Simulation summary

Zr3TiO8 [I-42m], on the lattice of HfZr3O8
functional: DFT-PBE
average nearest-neighbour interatomic distance: 1.999 Å
average nearest-neighbor distance at the 4-coordinate Ti site: 1.867 Å

MoSeTe [No. 160], +2% biaxial (0001) strain at constant perpendicular cell length
functional: PBE+D3(BJ)
average nearest-neighbour interatomic distance: 2.609 Å
shortest Te nearest-neighbour distance: 2.717 Å
maximum first-shell bond length around tellurium: 2.717 Å

Sc5Ga2N7 [No. 166], +1.5% biaxial (0001) strain at constant perpendicular cell length
functional: DFT-PBE
average nearest-neighbour interatomic distance: 2.240 Å
shortest N nearest-neighbour distance: 2.210 Å
maximum first-shell bond length around nitrogen: 2.274 Å

TaVMoO8 [No. 8], -4.5% biaxial (100) strain at constant perpendicular cell length
functional: DFT-r2SCAN
average nearest-neighbour interatomic distance: 1.769 Å
shortest Mo nearest-neighbour distance: 1.705 Å
maximum first-shell bond length around molybdenum: 2.063 Å

ordered Hf0.75Zr0.25Se1.75Te0.25, sheet, +4.8% in-plane biaxial strain
functional: DFT-PBEsol
average nearest-neighbour interatomic distance: 2.701 Å
height difference Δz between the highest and lowest atoms: 3.298 Å
shortest Hf nearest-neighbour distance: 2.672 Å
maximum first-shell bond length around hafnium: 2.919 Å

GeSi2N4 [No. 74], +1.6% biaxial (001) strain at constant perpendicular cell length
functional: DFT-PBEsol
average nearest-neighbour interatomic distance: 1.846 Å
shortest Ge nearest-neighbour distance: 1.982 Å
maximum first-shell bond length around germanium: 1.984 Å

ordered Ga0.75Al0.25As0.75Sb0.25 [No. 8], shear strain of +5.4% between the [010] and [100] directions
functional: DFT-PBEsol
average nearest-neighbour interatomic distance: 2.469 Å
shortest As nearest-neighbour distance: 2.433 Å

HfTi2TaN4 [No. 156], shear strain of +5.4% between the [0001] and [1-100] directions
functional: DFT-PBE
average nearest-neighbour interatomic distance: 2.129 Å
shortest Hf nearest-neighbour distance: 2.183 Å
maximum first-shell bond length around hafnium: 2.287 Å

PdNiSi2 [No. 11], +2% biaxial (001) strain at constant perpendicular cell length
functional: DFT-PBE
average nearest-neighbour interatomic distance: 2.373 Å
shortest Pd nearest-neighbour distance: 2.473 Å
maximum first-shell bond length around palladium: 2.909 Å

TaSnS2Se2, sheet, -0.8% in-plane biaxial strain
functional: DFT (LDA)
average nearest-neighbour interatomic distance: 2.501 Å
height difference Δz between the highest and lowest atoms: 3.145 Å
shortest S nearest-neighbour distance: 2.432 Å
maximum first-shell bond length around sulfur: 2.637 Å

wurtzite MgTe [P63mc], +2.4% biaxial strain in the (0001) plane, other dimensions held
functional: DFT-PBEsol
average nearest-neighbour interatomic distance: 2.827 Å
shortest Mg nearest-neighbour distance: 2.827 Å
maximum first-shell bond length around magnesium: 2.837 Å

Ag2O3 [No. 43], +2.4% strain along [001], no Poisson relaxation
functional: DFT-PBE
average nearest-neighbour interatomic distance: 2.005 Å
shortest Ag nearest-neighbour distance: 1.982 Å
maximum first-shell bond length around silver: 2.081 Å

ThZn2 [P6/mmm], +3.6% shear strain between [1-100] and [11-20]
functional: DFT-r2SCAN
average nearest-neighbour interatomic distance: 2.754 Å
shortest Th nearest-neighbour distance: 3.153 Å
maximum first-shell bond length around thorium: 3.650 Å

ordered Hf0.8Zr0.2N [No. 166], +1% strain along [11-20], no Poisson relaxation
functional: DFT-PBEsol
average nearest-neighbour interatomic distance: 2.241 Å
shortest Hf nearest-neighbour distance: 2.221 Å
maximum first-shell bond length around hafnium: 2.265 Å

Zr2InB [P63/mmc], on the lattice of Zr2InC
functional: DFT-r2SCAN
average nearest-neighbour interatomic distance: 2.537 Å
average nearest-neighbor distance at the 6-coordinate B site: 2.338 Å

Sb2SeTe2, sheet, +1% uniaxial strain along a shortest lattice vector, other dimensions held
functional: DFT-PBEsol
average nearest-neighbour interatomic distance: 2.935 Å
height difference Δz between the highest and lowest atoms: 7.187 Å
shortest Sb nearest-neighbour distance: 2.799 Å
maximum first-shell bond length around antimony: 3.137 Å

Rh2CdSn [No. 225]
functional: DFT-PBEsol
average nearest-neighbour interatomic distance: 2.757 Å
cell length a: 6.367 Å
average nearest-neighbor distance at the 8-coordinate Cd site: 2.757 Å

ordered ZrSSe0.5Te0.5, sheet, +6% in-plane biaxial strain
functional: DFT-PBE
average nearest-neighbour interatomic distance: 2.693 Å
height difference Δz between the highest and lowest atoms: 3.075 Å
shortest Zr nearest-neighbour distance: 2.596 Å
maximum first-shell bond length around zirconium: 2.983 Å

Cr2O3 [R-3c], +1.2% shear strain between [11-20] and [1-100]
functional: DFT (LDA)
average nearest-neighbour interatomic distance: 1.905 Å
shortest Cr nearest-neighbour distance: 1.904 Å
maximum first-shell bond length around chromium: 1.977 Å

ZrTi5N6 [No. 12], +2% biaxial (001) strain at constant perpendicular cell length
functional: DFT-r2SCAN
average nearest-neighbour interatomic distance: 2.132 Å
shortest N nearest-neighbour distance: 2.101 Å
maximum first-shell bond length around nitrogen: 2.235 Å

TaNb2C3 [No. 164], cell parameters taken from TaNb2N3
functional: DFT-PBE
average nearest-neighbour interatomic distance: 2.202 Å
average nearest-neighbor distance at the 6-coordinate C site: 2.207 Å

Ruddlesden–Popper Li2SrNb2O7 [No. 139], +1.5% strain along [001], no Poisson relaxation
functional: DFT-PBE
average nearest-neighbour interatomic distance: 2.051 Å
shortest Li nearest-neighbour distance: 2.090 Å
maximum first-shell bond length around lithium: 2.090 Å

CuCrO2 [C2/m], on the lattice of PdCrO2
functional: DFT-PBE
average nearest-neighbour interatomic distance: 1.971 Å
average nearest-neighbor distance at the 2-coordinate Cu site: 1.955 Å

ordered In0.75Ga0.25Se0.5S0.5 [No. 156], -4.5% biaxial (0001) strain at constant perpendicular cell length
functional: PBE+D3(BJ)
average nearest-neighbour interatomic distance: 2.508 Å
shortest Se nearest-neighbour distance: 2.456 Å
maximum first-shell bond length around selenium: 2.591 Å